Calculated properties

Ni2Co2Rh in Immm; r2SCAN+rVV10 (remark: doubtful: it includes the strain energy of another functional's geometry); alloy formation enthalpy from the Immm parent compounds RhCo4 and RhNi4 2.148 meV atom⁻¹